Compound; Space group; Theory; Mean nearest-neighbour (NN) distance of potassium for a coordination number of 13 [angstrom]
KInP₂S₆; Imm2, no. 44; DFT-r2SCAN; 3.612